Calculated properties

1. Ag6S2Se (space group I4/mmm, tetragonal): HSE06 atomic volume 20.7 Å³ per atom
2. AlBN2 (space group Pmc21, orthorhombic), -1% (001) biaxial strain: PBEsol atomic volume 7.9 Å³ per atom
3. KNaZn2P2 (space group P-3m1): r²SCAN theoretical lowest direct bandgap 1.514 eV
4. Al2TeSe4 (space group I4/m, tetragonal), +1% (001) biaxial strain: DD-r2SCANH theoretical E_g 2.36 eV
5. MgLa2GeO6 (space group C2/m): HSE06+BSE index of refraction at 589 nm (excitons included) 2.147
6. GdScO3 (space group Pnma), -3% uniaxial strain along [001]: HISS theoretical E_g 7.12 eV
7. BaEuRu2Ir2Ge4 (space group C222, orthorhombic): r²SCAN DOS within ~0.4 eV of E_F 0.812 states/eV per atom, spin polarisation in the vicinity of the Fermi level 55.22 %, G_Hill 62.95 GPa, Young's modulus E in the Hill approximation 153.2 GPa, highest Gamma-point phonon wavenumber of the calculated cell 270.1 cm-1, maximum site-projected spin moment 6.832 μB
8. Pb2GeSiSe8 (space group C2/m, monoclinic): r2SCAN+rVV10 DOS within ~0.4 eV of E_F 0.272 states/eV per atom
9. ordered InSb0.75P0.25 (space group P-43m, cubic): PBEsol ΔH_f -0.07 eV per atom
10. ScHfSnN (space group P-6m2): r²SCAN ΔH_f -1.29 eV per atom
11. Ag2Sb (space group Fm-3m, cubic): HSE06 DOS within ~0.2 eV of E_F 0.332 states/eV per atom, average electron speed at the Fermi level 10.67 10⁵ m/s
12. RuSi (space group P4/nmm), on the lattice of PtSi: PBEsol DOS within ~0.2 eV of E_F 0.967 states/eV per atom, average electron speed at the Fermi level 2.506 10⁵ m/s, spin polarisation in the vicinity of the Fermi level -3.09 %, maximum site-projected spin moment 0.239 μB